DFT results

isolated slab with 5 metal-atom layers built from bulk P42/nmc HfO<sub>2</sub> in the (101) orientation, orientation referred to a 3.6 Å × 3.6 Å × 5.2 Å cell, in-plane strain ε<sub>xx</sub> = ε<sub>yy</sub> = -1.5%, uncovered faces; r2SCAN+rVV10 (remark: not checked against measurements; the k-mesh can miss a band edge); electron affinity (EA) based on the bulk conduction band edge, averaged over the top and bottom surfaces: 2.58 eV
substrate-free ZrO<sub>2</sub> film 5 cation layers thick, cut parallel to the (-111) plane of the monoclinic P21/c crystal, surface loading of 1 H<sub>2</sub>O for every 44 Å² of each face; one-shot HSE06 on r2SCAN+rVV10 orbitals and geometries (remark: not checked against measurements; sensitive to the arrangement of H; the k-mesh can miss a band edge); electron affinity (EA) based on the bulk conduction band edge, averaged over the top and bottom surfaces: 1.91 eV
isolated slab with 5 metal-atom layers built from bulk P42/nmc Hf<sub>0.5</sub>Zr<sub>0.5</sub>O<sub>2</sub> in the (101) orientation, indexed on a 3.6 × 3.6 × 5.2 Å cell, Hf and Zr in alternate planes, with 1 × (3 O replaced by 2 N) on each face per 45 Å² cell; r2SCAN+rVV10 (remark: not checked against measurements; it may have no barrier to the lower form; only metastable; the k-mesh can miss a band edge); electron affinity χ referenced to the bulk CBM on the side with the higher vacuum level: 3.02 eV; electron affinity E<sub>vac</sub> − E<sub>C</sub> (bulk E<sub>C</sub>, lower of the two faces' vacuum levels): 2.67 eV